{"formula": "wurtzite AlN", "sg": "P63mc", "case": "Sc on Al's site next to interstitial H, charge 0, spin 1/2, about Cs symmetry, nucleus: Al with 4 N at 1.88 to 1.90 Å, 3.95 Å from the atom with the most spin, mean of 2 alike", "xc": "HSE", "remark": "this charge is never the stable one; the isotropic part lacks core polarization", "smallest-magnitude principal value of the ²⁷Al hyperfine tensor [MHz]": 21.7, "intermediate-magnitude principal value of the ²⁷Al hyperfine tensor [MHz]": 21.8, "principal ²⁷Al hyperfine coupling of largest magnitude [MHz]": 30.0}
{"formula": "theta-Al₂O₃", "case": "H-H pair (Hᵢ–Hᵢ), charge -1, spin 1/2, about C1 symmetry, nucleus: Al with 4 O at 1.76 to 1.83 Å and 1 H at 2.00 Å, 2.0 Å from the atom with the most spin", "xc": "HSE", "remark": "this charge is never the stable one; the isotropic part lacks core polarization", "smallest-magnitude principal value of the ²⁷Al hyperfine tensor [MHz]": 3.18, "intermediate-magnitude principal value of the ²⁷Al hyperfine tensor [MHz]": 3.32, "principal ²⁷Al hyperfine coupling of largest magnitude [MHz]": 26.2}